DFT results

MgW2O6 (space group P-31m) | WC (remark: doubtful: it includes the strain energy of another functional's geometry) | E_f: -2.17 eV per atom